* hexagonal BaMnO3 (space group P63cm, No. 185): HSE06 calculated direct gap Eg^dir 4.03 eV
* tetragonal Be2GeSiP4 (space group I-4, No. 82): r²SCAN volume 17.1 Å³/atom
* orthorhombic InS (space group Pnnm, No. 58), temperature: 600, bands: hse06, carriers: holes, doping: 19: phonons at Γ and the response to a field (r2SCAN) static dielectric constant used in AMSET 13.7, effective phonon energy for polar optical scattering 32 meV
* monoclinic Sr3Ca2YAlSn5O18 (space group P21, No. 4): HSE06 volume 12.4 Å³/atom
* TaNiOs (space group Pnma), (012) surface, no spin: r²SCAN E_vac − EF 4.54 eV
* tetragonal TiMoGeSi3 (102) (space group P4mm, No. 99): r²SCAN surface energy γ 1.79 J/m^2
* orthorhombic HfZrOsPdSb2 (space group Pmm2, No. 25): r²SCAN ΔEf -0.78 eV atom⁻¹
* RuBe3 (space group Pmma): r²SCAN net magnetic moment μ 0.00 Bohr magnetons per atom
* orthorhombic ThOsSb3 (211) (space group Pbcm, No. 57): r²SCAN surface energy γ 0.98 J/m^2
* orthorhombic ScGaN2 (space group Pna21, No. 33): r²SCAN net magnetic moment μ 0.00 Bohr magnetons per atom
* rhombohedral Ge2Ta2O9 (space group R-3c, No. 167), temperature: 300, grain: 20: Boltzmann equation in the hybrid HSE06 average lattice thermal conductivity at 300 K from the Boltzmann transport equation (HSE06) 8.53 W/mK, κL along the lowest-κ direction at 300 K (HSE06, BTE) 7.96 W/mK, ratio of largest to smallest principal lattice thermal conductivity at 300 K from the phonon Boltzmann equation at the HSE06 level 1.21, average phonon linewidth-to-frequency ratio at 300 K from the Boltzmann transport equation with HSE06 1.60 %, proportion of lattice thermal conductivity due to interband phonon tunnelling at 300 K (Boltzmann transport, HSE06) 5.00 %, κl,avg (HSE06, T = 300 K, grain size 20 nm) 2.7 W/mK
* Tl5SrTiNbSe8 (space group P21): r2SCAN+rVV10 volume 30.4 Å³/atom
* PbHfO4 (space group P21212): HSE06 net magnetic moment μ 0.00 Bohr magnetons per atom
* BaPt2Au (space group R-3m): r²SCAN density 11.83 g/cm^3, energy above the lowest-energy combination of other phases 72 meV per atom, E_coh 4.82 eV atom⁻¹, electronic density of states at the Fermi level N(EF) 0.52 per eV per atom
* tetragonal CrTiTaO6 (space group P42nm, No. 102): r²SCAN volume 10.7 Å³/atom
* hexagonal LaNb3S6 (space group P6322, No. 182), temperature: 900, bands: hse06, carriers: holes, doping: 19: AMSET without the carriers' screening of phonons (r2SCAN's bands fitted to HSE06's, with spin-orbit coupling) AMSET hole drift mobility at T = 900 K 17 cm2/V·s, μh (AMSET, 900 K, second-best axis) 23 cm2/V·s, polar optical phonon (POP) fraction of intrinsic hole scattering at 900 K 97 %, intrinsic hole–polar-phonon scattering rate at 900 K 137.1 per ps, hole drift mobility μ computed using AMSET at a carrier density of 10¹⁹ cm⁻³ and 900 K 15 cm2/V·s, AMSET electrical conductivity at 900 K for a hole concentration of 10¹⁹ cm⁻³ 24 S/cm